First-principles data

compound & system & functional & remark & result \\
\hline
the reaction SiF2CH3* → CH3* + SiF2* on Si-terminated Mo5Si3(110) & - & rev-vdW-DF2 & - & C-Si distance in the transition state (breaking bond) 2.11 Å; magnitude of the transition state's imaginary frequency (rigid slab) 230 cm-1; net Bader charge on the adsorbate in the transition state -0.35 e; zero-point correction to the forward barrier -0.03 eV \\
amorphous Ta2O5 with 4.7 OH per nm² & methoxo(methyl)bis(methylcyclopentadienyl)hafnium adsorbed, 1.27 nm² cell & rev-vdW-DF2//r2SCAN+rVV10 & not checked against measurements; one patch of a glass that a learned potential made; the adsorbed molecule has a nearly broken bond; the slab has a lower form & molecular adsorption energy (negative if bound) -1.66 eV \\